Computed values

Calculations on a surface Mo atom (bonded to H and 10 Mo, and to C and Hf of the adsorbate; 0.1 Å above the adsorbate-free surface's top heavy atom; one of 2 alike) beside reacted HfCp2Me2 (split into C11H13Hf (on Mo) and CH3 (on Mo)) on clean (110) surface of molybdenum (θ = 0.89 nm⁻²) with r²SCAN+rVV10 (remark: other products may be lower) yield a Mo–H bond length of 2.01 Å, a shortest Mo–Mo bond length of 2.71 Å, a largest bond length d(Mo–Mo) of 3.18 Å, a d(Mo–C_ads) of 2.50 Å and a d(Mo–Hf_ads) of 3.15 Å.